rhombohedral ZrSi6C4Ge3 (space group R3m) | LDA (remark: doubtful) | N(E) within ~0.4 eV of E_F: 0.274 states/eV per atom
Ti2Si3C5 (space group P3m1) | r²SCAN (remark: doubtful: it includes the strain energy of another functional's geometry) | formation energy from the elements: -0.3 eV per atom
WO3 (space group P4/nmm) | PBEsol | theoretical bandgap energy: 0.5 eV [experiment: WO3 (phase not stated): band gap = 2.8 eV (orthorhombic)]
CdI2-type hafnium(IV) selenide, (0001) in-plane biaxial strain of -1% | PBE+D3(BJ) | volume: 24 Å^3/atom
orthorhombic Ti3HfSi4 (space group Pmmm), (001) in-plane biaxial strain of -1% | PBE | volume: 15 Å^3/atom
rhombohedral Nb3Zr2N5 (space group R-3m) | MACE-MPA-0 (machine-learned potential) | volume: 11 Å^3/atom
AlB2-type scandium diboride (space group P6/mmm) | LDA (remark: without LO-TO splitting) | highest-frequency Γ mode without LO–TO splitting: 801 cm-1
tetragonal Hf5C2N3 (space group I4/mmm), [001] axis strained uniaxially by +1.2% | PBEsol | average lateral strain: -0.173 %
CsH2SbO4 (space group P21), -2.25% biaxial strain in the (001) plane | PBE+D3 (remark: doubtful) | hole conductivity effective mass (directional harmonic mean): 7.357 m_e
In3AlP2Sb2 (space group Amm2) | r²SCAN | transverse wave speed c_T in a polycrystalline solid: 2.466 km s⁻¹ | Θ_D (elastic): 267.1 K
monoclinic ZrSi5N8 (space group Pm) | GFN1-xTB (tight binding) (remark: doubtful) | effective mass of electrons: 4.71 m_e
hexagonal MoW3S8 (space group P-6m2), P = 3 GPa | PBE+D3(BJ) | relative volume change: -4.511 %
tetragonal TaRbCs2O8 (space group I-42m), (001) in-plane biaxial strain of +2% | LDA | effective mass of electrons: 1.15 m_e
wurtzite aluminium nitride (space group P63mc), (10-10) in-plane biaxial strain of +1.6% | GLLB-SC | theoretical bandgap energy: 6.6 eV [experiment: unstrained AlN (wurtzite, P63mc): band gap = 6.2 eV (300 K, direct)]
tetragonal TlAsGe2N4 (space group I-4) | MACE-MPA-0 (machine-learned potential) (remark: without LO-TO splitting) | highest-frequency Γ mode without LO–TO splitting: 663 cm-1
Ti2CuAl3 (space group Cm), +0.75% biaxial strain in the (010) plane | PBE | volume: 15 Å^3/atom